LaSmN2 [No. 123] by HISS => net magnetization 1.25 μB/atom